According to r²SCAN+rVV10, a surface Al atom (bonded to 3 O, and to O of the adsorbate; 0.4 Å above the adsorbate-free surface's top heavy atom) beside reacted CF3COOH (split into C2F3O2 (on Al) and H (on O)) on clean α-Al2O3(0001) slab (areal coverage of 0.73 per square nanometer) (remark: other products may be lower) has a shortest Al–O bond of 1.72 angstrom, a max. Al-O bond distance of 1.75 angstrom and an Al–O bond length to the adsorbate of 1.84 angstrom.